DFT results

HSE06+D3(BJ) gives a neutral Pt vacancy (next to 5 Se and 1 Te) in Pt3SSe3Te2 (space group Cm) (27-atom cell) (remark: doubtful: the average over energy may be far from the value at the Fermi level itself, and can even change the other way) a DOS near EF (about ±0.4 eV) of 0.136 states/eV per atom.
GAM gives C4 N1 Nb5 (space group R-3m) a DOS near EF (about ±0.4 eV) of 0.404 states/eV per atom.
GGA-PBEsol predicts that a Ge-for-Sb substitution in Al1 C2 Hf4 Sb1 (space group P-6m2) (substituted fraction x = 1/4) has a DOS near EF (about ±0.4 eV) of 0.362 states/eV per atom.
GGA-PBEsol predicts that Cu substituting for Pt in La3IrPt (space group C2/m) (1 in 6) has a DOS near EF (about ±0.4 eV) of 0.793 states/eV per atom.
GGA-PBEsol gives a neutral Co monovacancy in Al2 Co1 Ni3 (space group P4mm) (supercell size: 24 atoms) a DOS near EF (about ±0.4 eV) of 0.900 states/eV per atom, a near-EF spin polarization of -19.62 % and a largest local spin magnetic moment μ_spin of 0.860 Bohr magnetons.
WC gives Ge2 Ni2 Pd1 (space group P1) a DOS near EF (about ±0.4 eV) of 0.442 states/eV per atom.
HSE06 hybrid DFT gives a neutral H interstitial in Ba5InAl5 (space group P-6m2) (33-atom cell) a DOS near EF (about ±0.4 eV) of 0.490 states/eV per atom.
GGA-PBEsol predicts that a neutral Li-on-Re antisite in Li2ReO3 (space group R-3c) (48-atom cell) (remark: doubtful) has a DOS near EF (about ±0.4 eV) of 0.297 states/eV per atom, a near-EF spin polarization of 25.45 %, a total spin magnetic moment of the cell of 0.243 Bohr magnetons and a largest local spin magnetic moment μ_spin of 0.937 Bohr magnetons.
r2SCAN meta-GGA predicts that a neutral Al-on-Pt antisite in Co2PtNiAl4 (space group R-3m) (32-atom cell) has a DOS near EF (about ±0.4 eV) of 0.257 states/eV per atom, a near-EF spin polarization of 8.26 % and a largest local spin magnetic moment μ_spin of 1.240 Bohr magnetons.
HSE06 hybrid DFT gives a neutral interstitial O atom in Ca1 Sb3 (space group C2/m) (supercell size: 32 atoms) (remark: doubtful: the cells may differ in a second way, such as a distortion that only some of them made, so their differences needn't come from the stated change) a DOS near EF (about ±0.4 eV) of 0.079 states/eV per atom.
TM gives a La-for-Ba substitution in Ba1 Pt2 Zn2 (space group I4/mmm) (substituted fraction x = 1/5) a DOS near EF (about ±0.4 eV) of 0.405 states/eV per atom.
SOGGA gives Cu2 Sc3 Zn1 (space group P-3m1) a DOS near EF (about ±0.4 eV) of 0.886 states/eV per atom.
DFT-LDA predicts that a neutral Sn monovacancy in Cu2 Se1 Sn1 Te3 Zn1 (space group Cm) (supercell size: 32 atoms) has a DOS near EF (about ±0.4 eV) of 0.453 states/eV per atom.
r2SCAN+SOC gives a neutral Pt monovacancy (site 3 of 3) in Pd1 Pt5 (space group P4/mmm) (supercell size: 24 atoms) a DOS near EF (about ±0.4 eV) of 1.346 states/eV per atom.
SCAN+rVV10 predicts that a B-for-O substitution in C1 O2 Ti6 (space group P-31m) (substituted fraction x = 1/6) has a DOS near EF (about ±0.4 eV) of 0.784 states/eV per atom.
GGA-PBEsol predicts that a Sc-for-Ti substitution in CsCl-type TiCo (substituted fraction x = 1/16) has a DOS near EF (about ±0.4 eV) of 1.091 states/eV per atom, a near-EF spin polarization of 11.56 %, a total spin magnetic moment of the cell of 11.05 Bohr magnetons and a largest local spin magnetic moment μ_spin of 0.775 Bohr magnetons.
SOGGA gives neutral Ti on the Ru site (next to 1 Ga, 6 Ru and 7 Ti) in Ga1 Ru3 Ti2 (space group P-3m1) (supercell size: 36 atoms) a DOS near EF (about ±0.4 eV) of 0.549 states/eV per atom.
HSE06 hybrid DFT predicts that Ag5 Cu2 (space group C2/m) has a DOS near EF (about ±0.4 eV) of 0.241 states/eV per atom.
SG4 gives Mo4 Si5 Ti2 (space group C2/c) a DOS near EF (about ±0.4 eV) of 0.637 states/eV per atom.
GGA-PBEsol predicts that Co2 Fe1 Mn1 (space group I-4m2) (remark: doubtful) has a DOS near EF (about ±0.4 eV) of 1.185 states/eV per atom, a near-EF spin polarization of -21.23 % and a largest local spin magnetic moment μ_spin of 2.247 Bohr magnetons.
GGA-PBEsol gives a Co-for-Ni substitution (site 4 of 4) in Ni12 Pt2 Si7 (space group P-6) (4.17% Co-doped) a DOS near EF (about ±0.4 eV) of 0.482 states/eV per atom, a near-EF spin polarization of -3.17 %, a total spin magnetic moment of the cell of 0.540 Bohr magnetons and a largest local spin magnetic moment μ_spin of 0.423 Bohr magnetons.
r2SCAN meta-GGA predicts that YLuZr2Co2Ni2Al2 (space group Pmm2) has a DOS near EF (about ±0.4 eV) of 0.858 states/eV per atom and an energy of mixing ΔE_mix (reference states: YZrCoNiAl and LuZrCoNiAl, both in space group Pmm2) of -0.778 meV atom⁻¹.
r2SCAN+rVV10 gives a Fe-for-Ta substitution (site 3 of 3) in tetragonal Ta5Si3 (10% Fe-doped) a DOS near EF (about ±0.4 eV) of 0.365 states/eV per atom, a near-EF spin polarization of 0.01 %, a total spin magnetic moment of the cell of 3.279 Bohr magnetons and a largest local spin magnetic moment μ_spin of 2.966 Bohr magnetons.
OFR2 gives Pd5Se8 (space group I-4m2) a DOS near EF (about ±0.4 eV) of 0.443 states/eV per atom.
HSE06 hybrid DFT predicts that a Pt-for-Co substitution in Au1 Co4 Zr1 (space group F-43m) (substituted fraction x = 1/16) has a DOS near EF (about ±0.4 eV) of 0.318 states/eV per atom, a near-EF spin polarization of -6.94 %, a total spin magnetic moment of the cell of 27.75 Bohr magnetons and a largest local spin magnetic moment μ_spin of 2.192 Bohr magnetons.
HSE06 hybrid DFT gives a Si-for-As substitution in As1 Ni1 Pt5 (space group Pmmm) (substituted fraction x = 1/4) a DOS near EF (about ±0.4 eV) of 0.360 states/eV per atom, a total spin magnetic moment of the cell of 0.000 Bohr magnetons and a largest local spin magnetic moment μ_spin of 1.615 Bohr magnetons.
GGA-PBEsol predicts that a neutral Ta monovacancy (3-fold site) in C2 Ga1 Ta3 (space group P6_3/mmc) (supercell size: 48 atoms) has a DOS near EF (about ±0.4 eV) of 0.276 states/eV per atom.
PBEsol+D3(BJ)-ATM gives a neutral U monovacancy in P1 S1 U1 (space group P4/nmm) (supercell size: 24 atoms) a DOS near EF (about ±0.4 eV) of 1.442 states/eV per atom, a near-EF spin polarization of 58.36 %, a total spin magnetic moment of the cell of 11.52 Bohr magnetons and a largest local spin magnetic moment μ_spin of 1.569 Bohr magnetons.
DFT-LDA gives Zr5Sb3P (space group P63/mcm) a DOS near EF (about ±0.4 eV) of 0.577 states/eV per atom.
TM gives a neutral W monovacancy (site 3 of 3) in Ta1 W7 (space group R-3m) (supercell size: 32 atoms) a DOS near EF (about ±0.4 eV) of 0.473 states/eV per atom.
BEEF-vdW predicts that Sb1 Sc6 Se5 (space group C2/m) has a DOS near EF (about ±0.4 eV) of 0.620 states/eV per atom.
optPBE-vdW predicts that a neutral Pt monovacancy in Mg1 Pt2 Sn1 Sr1 (space group I-4m2) (supercell size: 25 atoms) has a DOS near EF (about ±0.4 eV) of 0.496 states/eV per atom.